Computed values

With r2SCAN with half a core hole, we obtain for an O atom (neighbours Ga at 1.83 Å (which has 4 O), Zn at 2.06 Å (5 O), In at 2.12 Å (5 O), Zn at 2.14 Å (5 O)) in am-InGaZnO4 (melt-quench model no. 5, without defects, 1 eV smearing, energy calibration from the experimental ZnO peak position) (remark: not checked against measurements; a learned potential made the glass) a cross section at the 1st of 2 maxima in the O K-edge NEXAFS spectrum of 1.46 Mb and an O K-edge XAS intensity at the top of peak 2 of 2 (as a cross section) of 0.85 Mb.
With r2SCAN with half a core hole, we obtain for an O atom (neighbours In at 2.09 Å (which has 6 O), In at 2.11 Å (6 O), In at 2.24 Å (5 O), In at 2.26 Å (6 O); 3.19 Å from the defect) at an O vacancy (charge +2; the missing O was bonded to 1 In and 2 Ga; nearest metals Ga at 1.9 Å, In at 2.5 Å, Ga at 2.7 Å, In at 3.4 Å and Ga at 3.5 Å) in amorphous indium gallium oxide with an atomic In:Ga ratio of 1:1 (broadened by 1 eV, energy scale aligned to the experimental peak of ZnO) (remark: not checked against measurements; a learned potential made the glass; includes a lasting rearrangement of the glass) a cross section at the 1st of 2 maxima in the O K-edge NEXAFS spectrum of 0.93 Mb and an O K-edge XAS intensity at the top of peak 2 of 2 (as a cross section) of 0.89 Mb.